formula; space group; case; theory; remark; surface energy [J/m2]
LaY; P-6m2; (11-20) surface, 10.9 Å film; SevenNet-l3i5 (machine-learned potential); -; 0.53
wurtzite ZnO (10-10) surface; -; 5.6-Å-thick slab; PW91; -; 1.00
Ge2 Ni1 Pt1 (010) surface; Pmc21; 11.9-Å-thick slab; PW91; doubtful: it includes the strain energy of another functional's geometry; 1.67
Ta1 V1 (100) surface; P21/m; 5.5-Å-thick slab; SevenNet-0 (machine-learned potential); -; 3.06
Al1 F4 K1 (100) surface; I-4m2; 14.6-Å-thick slab; LDA; doubtful: it includes the strain energy of another functional's geometry; 0.24
Cu4 Ni1 (100) surface; C2/m; 10.7-Å-thick slab; r2SCAN; doubtful: it includes the strain energy of another functional's geometry; 1.93
GaAl2P3; Imm2; (010) surface, 5.8 Å film; PET-OMat-S (machine-learned potential); -; 0.96
Ag1 Ru1 (11-20) surface; P-6m2; 4.0-Å-thick slab; PBEsol; -; 1.90
Al1 N3 Zr2 (001) surface; I4/mmm; 6.7-Å-thick slab; PET-OMat-S (machine-learned potential); -; 1.26
Al1 In6 (100) surface; C2/m; 11.7-Å-thick slab; PET-MAD-S 1.6 (machine-learned potential); -; 0.35
C2 Sc1 Ta1 (11-20) surface; R-3m; 4.8-Å-thick slab; PET-OMat-S (machine-learned potential); -; 3.19
Hf1 O4 Ti1 (110) surface; I41/amd; 9.5-Å-thick slab; LDA; doubtful: it includes the strain energy of another functional's geometry; 1.27